Simulation summary

clean TiN(100) surface, surface N atom (bonded to 5 Ti, and to Ti of the adsorbate; 0.1 Å above the adsorbate-free surface's top heavy atom) beside intact adsorbed TiBr4, coverage 0.86 per nm²
functional: r2SCAN ΔSCF on r2SCAN+rVV10 geometries
remark: its lab check passed, but had no case like this
core-level N 1s binding energy (from the Fermi level, calibrated to one measured line): 397.61 eV
core-level N 1s binding-energy shift (relative to the substrate's own line): 0.39 eV
initial-state part of the N 1s shift (relative to the substrate's own line): 0.36 eV
final-state (screening) part of the N 1s shift (relative to the substrate's own line): 0.03 eV

HfO2 on InGaZn4O7 (both amorphous), added N atom (bonded to 1 H at 1.02 Å, 2 Ga at 1.90 to 1.91 Å and 1 Zn at 2.00 Å; 6.7 Å into the amorphous InGaZn4O7 from the interface) at N on O's site with added H (charge 0; 6.8 Å into the amorphous InGaZn4O7 from the interface) in a stack
functional: PBEsol ΔSCF on HSE06 geometries
remark: atoms' shifts narrowly missed their lab check; one small model of the interface
core-level N 1s binding energy (from the valence band maximum of amorphous InGaZn4O7, calibrated to one measured line): 396.42 eV

clean Cu2O(111) surface, N atom (bonded to 2 C, and to Cu of the surface) of intact adsorbed pyridine, coverage 0.81 per nm²
functional: PBEsol ΔSCF on r2SCAN+rVV10 geometries
remark: its lab check passed, but had no case like this; another termination may be more stable; the surface is metastable, as it has a lower form; includes a rearrangement of the slab; less sure, as electrons probably drifted into a level that the hole pulls down
core-level N 1s binding energy (from the vacuum level of the adsorbate-free surface, calibrated to one measured line): 405.52 eV

bare Co(0001), N atom (bonded to 3 Co of the surface) of adsorbed atomic N, coverage 1.19 per nm²
functional: r2SCAN ΔSCF on r2SCAN+rVV10 geometries
core-level N 1s binding energy (from the Fermi level, calibrated to one measured line): 396.21 eV

bare Si0.5Ge0.5(100), with buckled dimers (p(2×2)), N atom (bonded to 2 C and Hf; one of 2 alike) of intact adsorbed HfCp(NMe2)3, coverage 0.82 per nm²
functional: HSE06 ΔSCF on r2SCAN+rVV10 geometries
remark: its lab check passed, but had no case like this; one random arrangement of the alloy; partly dissociated, with a bond stretched by over 18%; at best metastable, as a reacted form is lower
core-level N 1s binding energy (from the vacuum level of the adsorbate-free surface, calibrated to one measured line): 402.55 eV

clean In0.5Ga0.5As(110) surface, N atom (in F2N; bonded to 2 F, and to As of the surface) of reacted NF3 (split into F2N (on As) and F (on Ga and In)), coverage 0.69 per nm²
functional: r2SCAN ΔSCF on r2SCAN+rVV10 geometries
remark: its lab check passed, but had no case like this; the alloy is an ordered stand-in; other products may be lower; less sure, as electrons probably drifted into a level that the hole pulls down
core-level N 1s binding energy (from the vacuum level of the adsorbate-free surface, calibrated to one measured line): 406.67 eV

OH-terminated α-cristobalite SiO2(101) bearing 4.9 single Si–OH groups per square nanometer, N atom (in C6H17N3Zr; bonded to 2 C and Zr; N-C 1.44 to 1.45 Å, N-Zr 2.04 Å; one of 2 alike) of the adsorbed product of the step O-Zr(NMe2)3* + H → O-Zr(NMe2)2(NMeCH2)* + H2 (earlier: Zr(NMe2)4 binds at O-H and loses NMe2 as HNMe2), coverage 0.61 per nm²
functional: r2SCAN ΔSCF on r2SCAN+rVV10 geometries
remark: its lab check passed, but had no case like this; the product may have lower forms
core-level N 1s binding energy (from the vacuum level of the adsorbate-free surface, calibrated to one measured line): 403.10 eV

pristine molybdenum (110) substrate, N atom (in C4H12N2Ti; bonded to 2 C and Ti) of the adsorbed product of the step Ti(NMe2)3* → Ti(NMe2)2* + NMe2* (earlier: Ti(NMe2)4 dissociates at its bond to NMe2), coverage 0.89 per nm²
functional: RPBE ΔSCF on r2SCAN+rVV10 geometries
remark: its lab check passed, but had no case like this; the product may have lower forms; the hole is probably overscreened in this small cell
core-level N 1s binding energy (from the Fermi level, calibrated to one measured line): 397.91 eV